Simulation summary

hybrid DFT (HSE06) run on diamond cubic Si in Fd-3m, interstitial Ti, charge +2, spin 1, about C3v symmetry, nucleus: Si with 4 Si at 2.35 to 2.36 Å, 4.51 Å from the atom with the most spin, mean of 6 alike finished: site spin magnetisation (Voronoi-cell integration) = 0.004 electrons, net s-electron spin within the atom's projector augmented-wave sphere = 0.001 electrons
hybrid DFT (HSE06) run on 3C-SiC in F-43m, silicon vacancy neighboring a nitrogen atom occupying a carbon lattice site, 3C polytype, charge 0, spin 3/2, about C3v symmetry, nucleus: Si with 4 C at 1.88 to 1.89 Å, 4.6 Å from the atom with the most spin, mean of 3 alike (remark: a state with opposed spins is lower; not HSE06's ground state) finished: site spin magnetisation (Voronoi-cell integration) = 0.007 electrons, net s-electron spin within the atom's projector augmented-wave sphere = 0.001 electrons, p-orbital spin population in the atom's PAW sphere = 0.003 electrons, d contribution to the site's PAW-sphere spin magnetisation = 0.001 electrons
DD-PBE0 on HSE06 geometries run on alpha-quartz SiO2 in P3_221, scandium atom occupying a silicon lattice site, charge 0, spin 1/2, about C1 symmetry, nucleus: Si with 4 O at 1.60 to 1.63 Å, 3.47 Å from the atom with the most spin (remark: HSE06, which gave the structure, may spread the hole too far) finished: site spin magnetisation (Voronoi-cell integration) = -0.001 electrons
hybrid DFT (HSE06) run on beta-Si3N4 in P6_3/m, arsenic atom occupying a silicon lattice site, charge 0, spin 1/2, about Cs symmetry, nucleus: Si with 4 N at 1.72 to 1.74 Å, 5.87 Å from the atom with the most spin, mean of 2 alike (remark: this charge is never the stable one) finished: site spin magnetisation (Voronoi-cell integration) = 0.004 electrons, net s-electron spin within the atom's projector augmented-wave sphere = 0.001 electrons, p-orbital spin population in the atom's PAW sphere = 0.002 electrons
hybrid DFT (HSE06) run on monoclinic HfO2 in P21/c, vacancy of O next to interstitial H, charge -2, spin 1/2, on the O site with 4 Hf at a mean 2.20 Å, about C1 symmetry, nucleus: Hf with 6 O at 2.06 to 2.26 Å, 3.38 Å from the atom with the most spin finished: site spin magnetisation (Voronoi-cell integration) = 0.123 electrons, net s-electron spin within the atom's projector augmented-wave sphere = 0.003 electrons, p-orbital spin population in the atom's PAW sphere = 0.004 electrons, d contribution to the site's PAW-sphere spin magnetisation = 0.072 electrons
DD-PBE0 on HSE06 geometries run on sinoite (Si2N2O), nitrogen vacancy, charge 0, spin 1/2, about C1 symmetry, nucleus: Si with 1 O at 1.65 Å and 2 N at 1.77 Å, 2.77 Å from the atom with the most spin (remark: a lower, rearranged state exists; the state is in doubt) finished: site spin magnetisation (Voronoi-cell integration) = 0.112 electrons